Simulation summary

HSE06 predicts that KTaO3 in Pm-3m (remark: doubtful) has a hole mass (harmonic mean over directions) of 1.428 m_e.
MS1 gives monoclinic SnThS3 in P21/m a hole mass (harmonic mean over directions) of 0.719 m_e.
mBEEF gives orthorhombic ZrMnCu2S4 in Fmm2 (remark: doubtful) a hole mass (harmonic mean over directions) of 1.754 m_e.
LDA gives orthorhombic PtSrH4 in Immm (under +1.12% shear between [001] and [100]) a hole mass (harmonic mean over directions) of 0.396 m_e, an energy relative to the unstrained cell of 0.074 meV/atom and a shear stress of 0.180 GPa.
PBEsol+U gives monoclinic AlInCu2O4 in P2/m ((100) in-plane biaxial strain of -0.5%) (remark: doubtful) a hole mass (harmonic mean over directions) of 1.287 m_e.
r2SCAN gives orthorhombic BiCa2NaO5 in Immm (remark: doubtful: two programs disagree under PBEsol) a hole mass (harmonic mean over directions) of 2.062 m_e.
mBJ predicts that CaC2 in I4/mmm (+1.5% biaxial strain in the (001) plane) (remark: doubtful) has a hole mass (harmonic mean over directions) of 2.529 m_e.
rVV10 predicts that monoclinic C7H3F2As in P21/m (remark: doubtful) has a hole mass (harmonic mean over directions) of 2.576 m_e.
PBEsol predicts that rhombohedral OsRbF6 in R-3m (remark: doubtful) has a hole mass (harmonic mean over directions) of 7.041 m_e.
HISS gives monoclinic tin(IV) fluoride in C2/c (at a pressure of 3 GPa) (remark: doubtful) a hole mass (harmonic mean over directions) of 2.463 m_e.
HSE06 predicts that cubic TbNaCs2Cl6 in Fm-3m (remark: doubtful) has a hole mass (harmonic mean over directions) of 1.900 m_e.
r²SCAN-L gives monoclinic barium orthosilicate in P21/m (-3.6% biaxial strain in (100), no Poisson relaxation) (remark: doubtful) a hole mass (harmonic mean over directions) of 4.620 m_e.
r2SCAN predicts that monoclinic Cr2PbO5 in P21/m (remark: not the ground state; doubtful) has a hole mass (harmonic mean over directions) of 1.556 m_e.
optPBE-vdW gives rhombohedral InBi3Se6 in R-3m (R-3m ordered phase, 17% dissimilar pairs) a hole mass (harmonic mean over directions) of 0.458 m_e.
SOGGA11 predicts that tetragonal PbGe2SeTe2 in I4/mmm (remark: doubtful) has a hole mass (harmonic mean over directions) of 0.196 m_e.
PBEsol gives cubic Ga4ZnMnO8 in F-43m ((111) in-plane biaxial strain of -2%) (remark: doubtful) a hole mass (harmonic mean over directions) of 3.552 m_e.